Simulation summary

crystal & symmetry & case & theory & remark & result \\
\hline
monoclinic HfO2 & P21/c & Fe on Hf's site, net spin 6 μB at charge +2 and 5 μB at charge +1 & HISS & the same atoms are lower as another defect; the spin is unsure; such values missed their lab check & classical (Franck-Condon) emission energy for radiative electron capture at charge +2 4.43 eV \\
the reaction (CH3)3CN* → CH3C(CH2)(CH3)N* + H* on Si-terminated TaSi2(10-12) & - & - & harmonic transition-state theory on r2SCAN+rVV10//rev-vdW-DF2 & the same calculation in rev-vdW-DF2 missed its lab check on barriers; the surface itself rearranges & 200 °C forward rate constant, log10(k/s⁻¹) -3.2; 300 °C forward rate constant, log10(k/s⁻¹) -0.4; 400 °C forward rate constant, log10(k/s⁻¹) 1.5; log10(k$_{rev}$/s⁻¹) at 300 °C, per site at unit coverages -4.8 \\
non-crystalline InGaZnO$_4$ & - & Ga atom (with a share of the trapped electrons; neighbours O at 1.87, 1.89 and 1.96 Å; nearest metal In at 2.63 Å; 1.69 Å from the defect) at an O vacancy (charge 0; the missing O was bonded to 2 In and 1 Ga; nearest metals Ga at 1.7 Å, In at 1.9 Å, In at 2.7 Å, In at 3.5 Å and In at 3.6 Å) & LAK on r2SCAN geometries & such values missed their lab check; a learned potential made the glass & ⁷¹Ga NMR quadrupolar coupling parameter C_Q 19.6 MHz; EFG asymmetry parameter η 0.34 \\
a 4-atom Ir cluster on monolayer MoTe2 & - & lowest flat-lying form & r2SCAN+rVV10 & the flat form isn't level & closest Ir···Ir contact within the cluster 2.47 Å; shortest interatomic distance to Te in the surface 2.49 Å; cluster net charge from Bader analysis -0.95 e; Hirshfeld-partitioned net spin moment on the supported cluster 0.0 μ_B; metal–support adhesion energy of the whole cluster, with the free cluster held in its adsorbed shape (positive if bound) 5.18 eV \\